IrAl [Pm-3m], Os migration by the vacancy mechanism, on Ir's site, paired with a vacancy of Ir / RPBE on r2SCAN geometries (remark: not checked against measurements; an upper bound; activation energies built on it missed their lab check) / E_m (3D) 5.33 eV / highest saddle-point energy for solute jumps, relative to the most stable solute–vacancy pair 4.75 eV
CW [P-6m2, No. 187], vacancy-mediated Re diffusion, occupying the W lattice site, associated with a missing W atom / PBEsol on r2SCAN geometries (remark: not checked against measurements; activation energies built on it missed their lab check) / migration barrier E_m (∥ [001]) 4.22 eV / E_m (3D), upper bound 4.74 eV / highest saddle-point energy for solute jumps, relative to the most stable solute–vacancy pair 3.69 eV
IrSi [Pnma], Sn migration by the interstitial mechanism, axes b < a < c / PBEsol on r2SCAN geometries (remark: not checked against measurements) / migration barrier E_m (∥ [010]) 2.18 eV / E_m (3D) 2.58 eV / highest saddle-point energy along the Sn diffusion path relative to bulk Sn 5.18 eV
Ti [P6_3/mmc, No. 194], vacancy-mediated Be diffusion, occupying the Ti lattice site, associated with a missing Ti atom / PBEsol on r2SCAN geometries (remark: not checked against measurements) / barrier to migration parallel to the (001) plane 0.99 eV / E_m (3D), upper bound 1.17 eV / highest saddle-point energy for solute jumps, relative to the most stable solute–vacancy pair 0.99 eV / E_b(solute–vacancy), with E_b > 0 for attraction 0.01 eV
AlCTa2 [P6_3/mmc, No. 194], Ag hopping between interstitial positions / r2SCAN (remark: not checked against measurements) / barrier to migration parallel to the (001) plane 0.34 eV / highest saddle-point energy along the Ag diffusion path relative to bulk Ag 2.66 eV
Al3Nb [I4/mmm, No. 139], vacancy-mediated Zn diffusion, occupying the Al lattice site, associated with a missing Al atom / optB86b-vdW on r2SCAN geometries (remark: not checked against measurements; activation energies built on it missed their lab check) / barrier to migration parallel to the (001) plane 1.03 eV / E_m (3D), upper bound 1.18 eV / highest saddle-point energy for solute jumps, relative to the most stable solute–vacancy pair 1.03 eV
diffusion of the O self-interstitial along the (01-12) twin boundary in corundum Al2O3, defect charge state 0 / r2SCAN (remark: this method missed its lab check) / [2-1-10] migration barrier 1.68 eV / [01-1-1] migration barrier 0.59 eV / lowest-direction migration energy relative to bulk -0.62 eV / migration barrier in the easiest direction minus the bulk's, plus the segregation energy -1.44 eV
zircon (O4SiZr), Ga hopping between interstitial positions, path: the lowest for long-range travel along one line, charge +3 / PBEsol (remark: not checked against measurements) / migration barrier 0.27 eV / activation volume for migration (positive when the barrier increases with pressure) 1.6 Å3 / ∂E_m/∂ε_biax in the (001) plane, tensile strain positive -53 meV/% / strain derivative of the migration barrier for uniaxial stress along [100] (tensile strain positive) -25 meV/%
CoSi2 [Fm-3m, No. 225], vacancy-mediated Hf diffusion, from substitutional Hf on the Co sublattice plus an Co vacancy, the most stable pair having Hf on an Si site / r2SCAN (remark: not checked against measurements; a structure wasn't relaxed in its final electronic state; an upper bound; activation energies built on it missed their lab check) / E_m (3D) 2.99 eV / highest saddle-point energy for solute jumps, relative to the most stable solute–vacancy pair 2.19 eV
CMo [P-6m2, No. 187], vanadium hopping between interstitial positions / PBEsol on r2SCAN geometries (remark: not checked against measurements) / barrier to migration parallel to the (001) plane 1.70 eV / E_m (3D), upper bound 3.28 eV / highest saddle-point energy along the V diffusion path relative to bulk V 7.98 eV
hexagonal GeO2, Sn hopping between interstitial positions, path: the lowest for long-range travel along one line, charge +2 / HSE06 (remark: not checked against measurements) / migration barrier 0.22 eV / activation volume for migration (positive when the barrier increases with pressure) -0.7 Å3 / ∂E_m/∂ε_biax in the (001) plane, tensile strain positive 0 meV/% / smallest signed change in migration barrier per unit tensile strain over all orientations, uniaxial stress along [100] -66 meV/% / maximum strain derivative of the migration barrier over orientations, uniaxial stress along [100] (tensile strain positive) 33 meV/%
TiSi [Pnma], Pd migration by the interstitial mechanism, axes b < c < a / optB86b-vdW on r2SCAN geometries (remark: not checked against measurements) / migration barrier E_m (∥ [010]) 1.49 eV / E_m (3D) 1.74 eV / highest saddle-point energy along the Pd diffusion path relative to bulk Pd 4.54 eV
RuTi [Pm-3m, No. 221], vacancy-mediated Sc diffusion, occupying the Ti lattice site, associated with a missing Ti atom / optB86b-vdW on r2SCAN geometries (remark: not checked against measurements; an upper bound; activation energies built on it missed their lab check) / E_m (3D) 2.52 eV / highest saddle-point energy for solute jumps, relative to the most stable solute–vacancy pair 2.11 eV
B2Zr [P6/mmm, No. 191], Ge hopping between interstitial positions / r2SCAN (remark: not checked against measurements) / barrier to migration parallel to the (001) plane 4.83 eV / E_m (3D), upper bound 5.10 eV
AlRh [Pm-3m, No. 221], vacancy-mediated Sb diffusion, from substitutional Sb on the Rh sublattice plus an Rh vacancy, the most stable pair having Sb on an Al site / PBEsol on r2SCAN geometries (remark: not checked against measurements; an upper bound; activation energies built on it missed their lab check) / E_m (3D) 3.36 eV / highest saddle-point energy for solute jumps, relative to the most stable solute–vacancy pair 0.72 eV
diffusion of the pair of substitutional B and a vacancy on Si sites along the coincidence interface of Si-terminated NiSi2(111) with O-terminated α-quartz SiO2(0001), 7:4 coincidence cell, rotation angle 19.1°, SiO2 strained by 2.4% and 2.4% / RPBE (remark: the same calculation in r2SCAN missed its lab check; an idealized interface; a lower path may exist) / [-101] migration barrier 2.41 eV / [1-21] migration barrier 2.41 eV / lowest-direction migration energy relative to bulk 1.07 eV / migration barrier in the easiest direction minus the bulk's, plus the segregation energy 0.13 eV
Mo [Im-3m], Os migration by the vacancy mechanism, on Mo's site, paired with a vacancy of Mo / PBEsol on r2SCAN geometries (remark: not checked against measurements) / E_m (3D) 1.23 eV / highest saddle-point energy for solute jumps, relative to the most stable solute–vacancy pair 1.23 eV / E_b(solute–vacancy), with E_b > 0 for attraction 0.37 eV
Al3Ru2 [I4/mmm, No. 139], vacancy-mediated Zr diffusion, from substitutional Zr on the Ru sublattice plus an Ru vacancy, the most stable pair having Zr on an Al site / optB86b-vdW on r2SCAN geometries (remark: not checked against measurements; activation energies built on it missed their lab check) / barrier to migration parallel to the (001) plane 2.88 eV / E_m (3D), upper bound 6.47 eV / highest saddle-point energy for solute jumps, relative to the most stable solute–vacancy pair 2.88 eV
diffusion of the interstitial Cu along the Σ5 (210)[001] symmetric tilt grain boundary in rock-salt ZrN / r2SCAN (remark: not checked against measurements) / [001] migration barrier 0.96 eV / [1-20] migration barrier 4.76 eV / lowest-direction migration energy relative to bulk 0.20 eV / migration barrier in the easiest direction minus the bulk's, plus the segregation energy -7.35 eV
Si2Zr [Cmcm, No. 63], vacancy-mediated W diffusion, replacing Zr, paired with a vacancy on the Zr sublattice, axis lengths c < a < b / optB86b-vdW on r2SCAN geometries (remark: not checked against measurements; an upper bound; activation energies built on it missed their lab check) / migration barrier E_m (∥ [100]) 4.74 eV / upper bound on the migration barrier within the (010) plane 4.96 eV / highest saddle-point energy for solute jumps, relative to the most stable solute–vacancy pair 4.36 eV
Al2Au [Fm-3m, No. 225], vacancy-mediated La diffusion, occupying the Al lattice site, associated with a missing Al atom / PBEsol on r2SCAN geometries (remark: not checked against measurements; an upper bound; activation energies built on it missed their lab check) / E_m (3D) 1.25 eV
Ti5Si3 [P63/mcm], Ir migration by the interstitial mechanism / optB86b-vdW on r2SCAN geometries (remark: not checked against measurements; a structure wasn't relaxed in its final electronic state) / migration barrier E_m (∥ [001]) 0.38 eV / E_m (3D) 2.58 eV / highest saddle-point energy along the Ir diffusion path relative to bulk Ir 0.85 eV
W, vacancy-assisted diffusion of substitutional Zr on W sites, path: the lowest for long-range travel / RPBE / migration barrier 1.71 eV
Ni3Si [Pm-3m, No. 221], vacancy-mediated Nb diffusion, occupying the Ni lattice site, associated with a missing Ni atom / PBEsol on r2SCAN geometries (remark: not checked against measurements; an upper bound; activation energies built on it missed their lab check) / E_m (3D) 1.09 eV / highest saddle-point energy for solute jumps, relative to the most stable solute–vacancy pair 0.30 eV